Computed values

Q: What does r2SCAN on HSE06 geometries give for Mg on Sn's site in rutile SnO2 (P42/mnm) (charge 0, spin 1, about C2v symmetry, nucleus: Sn with 6 O at 2.05 to 2.08 Å, 4.82 Å from the atom with the most spin, mean of 4 alike) (remark: the isotropic part lacks core polarization)?
A: The ¹¹⁹Sn isotropic hyperfine parameter is 11.8 MHz and the axial component b of the tin-119 hyperfine tensor (A∥ = A_iso + 2b) is -0.25 MHz.